Calculated properties

At the r2SCAN+rVV10 level, the band of the symmetric C-H stretch of CH3 bonded to Si (one mode per cell) at the reacting site after the step SiH3CH3(g) → SiH2CH3* + H* (at the two atoms of one dimer (bare Ge and bare Ge)) on Si(001)-(2×1) slab with the remaining surface sites passivated by hydrogen (slab model with a cell area of 2.4 nm²) (remark: the product may have lower forms) shows a harmonic wavenumber of 3016 cm-1, an anharmonic wavenumber (Morse estimate) of 2889 cm-1 and a harmonic wavenumber with D in place of H of 2165 cm-1.
According to rev-vdW-DF2, the band of the rock of CH3 bonded to N (the 2nd highest in wavenumber of 4 such; 2 modes per cell) at the reacting site before the step O-H* + O-SiMe2(NMe2)* → (O)2SiMe2* + HNMe2 (earlier: SiMe2(NMe2)2 binds at O-H and loses NMe2 as HNMe2) on a-SiO$_2$ terminated by OH at an areal density of 4.1 nm⁻² (slab model with a cell area of 1.5 nm²) (remark: such values missed their lab check in r2SCAN+rVV10; one small patch, and a learned potential made the glass) has a harmonic wavenumber (intensity-weighted mean) of 1142 cm-1.
At the r2SCAN+rVV10 level, the band of the N-C stretch of CH2 bonded to C and N (mixed with the rock of CH3 bonded to N; rock of CH3 bonded to C; the 2nd highest in wavenumber of 3 such; 2 modes per cell) at the reacting site after the step Hf(NEtMe)4 → Hf(NEtMe)3* + NEtMe* on pristine (0001) face of beta-Si$_3$N$_4$ (slab model with a cell area of 1.5 nm²) (remark: such values missed their lab check in r2SCAN+rVV10; the product may have lower forms) shows a harmonic wavenumber (intensity-weighted mean) of 880 cm-1 and a harmonic wavenumber with D in place of H of 735 cm-1.